V6RhGa (Pm-3); r²SCAN; E$_f$: -0.31 eV atom⁻¹
rhombohedral WNbB$_4$ (R3m, #160), 1 + 1 superlattice; GGA-PBEsol; E$_f$: -0.55 eV atom⁻¹
orthorhombic RuTaGe (Pnma, #62); r2SCAN+SOC (remark: doubtful: it includes the strain energy of another functional's geometry); E$_f$: -0.40 eV atom⁻¹
monoclinic GaLaTeSe (Pm, #6), 2 + 2 superlattice; TPSS; E$_f$: -1.28 eV atom⁻¹
tetragonal Pt$_2$Rh (I4/mmm, #139); MS-B86bl (remark: doubtful: it includes the strain energy of another functional's geometry); E$_f$: -0.01 eV atom⁻¹
rhombohedral GdKS$_2$ (R$\bar{3}$m, #166); r²SCAN (remark: doubtful: it includes the strain energy of another functional's geometry); E$_f$: -2.14 eV atom⁻¹
Ca2Ni3CuSiGe (P3m1), 2 + 2 superlattice; HSE; E$_f$: -0.45 eV atom⁻¹
L1₂-ordered AgPt$_3$; TM (remark: doubtful: it includes the strain energy of another functional's geometry); E$_f$: 0.03 eV atom⁻¹
tetragonal RhLaBN (P4/nmm, #129); PET-OMAD-S (machine-learned potential); E$_f$: -1.06 eV atom⁻¹
Co8N (Fm-3m); DFT-LDA (remark: doubtful: it includes the strain energy of another functional's geometry); E$_f$: -0.04 eV atom⁻¹
tetragonal AuNiHfSi$_2$ (I$\bar{4}$m2, #119); RPA@r2SCAN; E$_f$: -0.33 eV atom⁻¹
TaMoRh2 (P4/mmm), 1 + 1 superlattice; GGA-PBEsol; E$_f$: -0.32 eV atom⁻¹
monoclinic MgGaZn$_2$ (C2/m, #12); r²SCAN; E$_f$: 0.00 eV atom⁻¹
hexagonal PbSnZr$_6$ (P$\bar{6}$m2, #187), 1 + 1 superlattice; rev-vdW-DF2 (remark: doubtful: it includes the strain energy of another functional's geometry); E$_f$: -0.28 eV atom⁻¹
La2Pd2Cu (Cmmm); GGA-PBEsol; E$_f$: -0.54 eV atom⁻¹
β-TiCu$_3$; r2SCAN+SOC (remark: doubtful: it includes the strain energy of another functional's geometry); E$_f$: -0.10 eV atom⁻¹
cubic RhTa$_3$ (Pm$\bar{3}$n, #223); r2SCAN+SOC (remark: doubtful: it includes the strain energy of another functional's geometry); E$_f$: -0.36 eV atom⁻¹
monoclinic Cu$_2$CsCl$_2$I (P2$_1$/m, #11); SevenNet-l3i5 (machine-learned potential) (remark: doubtful: it relaxed to a cell whose proportions differ from the given one's by over 8%); E$_f$: -0.94 eV atom⁻¹
orthorhombic PtNi$_4$Fe (Amm2, #38); GAM (remark: doubtful: it includes the strain energy of another functional's geometry); E$_f$: -0.09 eV atom⁻¹
monoclinic Sn$_4$Ca$_2$Se$_3$S$_3$ (P2/c, #13), 2 + 2 superlattice; GGA-PBEsol; E$_f$: -0.97 eV atom⁻¹
orthorhombic CrHfZrSe (Amm2, #38), 1 + 1 superlattice; BEEF-vdW (remark: doubtful: it includes the strain energy of another functional's geometry); E$_f$: -0.27 eV atom⁻¹
triclinic Zn$_2$Sn$_2$PBi$_2$Sb (P1, #1); SCAN+rVV10 (remark: doubtful: it includes the strain energy of another functional's geometry); E$_f$: 0.00 eV atom⁻¹
monoclinic NbHfMgC (P2/c, #13), 2 + 2 superlattice; PET-MAD-S 1.6 (machine-learned potential); E$_f$: -0.49 eV atom⁻¹
monoclinic Cu$_2$ScZrSi$_2$ (P2$_1$/m, #11), 1 + 1 superlattice; PET-OMat-S (machine-learned potential); E$_f$: -0.66 eV atom⁻¹